Simulation summary

compound & symmetry & theory & remark & mixing energy relative to CoNiAl$_5$ and CoAgAl$_5$ in the R3m structure [meV/atom] \\
\hline
AgAl$_{15}$Co$_3$Ni$_2$ & Cm, No. 8 & SOGGA11 & doubtful: it includes the strain energy of another functional's geometry & 7.199 \\